{"compound": "CF2 adsorbed on amorphous SiO2 functionalized with Si-CH3 groups at 4.1 per nm²", "system": "coverage 0.69 per nm², intact", "method": "RPBE-D3//r2SCAN+rVV10", "remark": "not checked against measurements; one small patch, and a learned potential made the glass; at best metastable, as a reacted form is lower in r2SCAN+rVV10", "electronic adsorption energy ΔE_ads, exothermic negative [eV]": -0.17}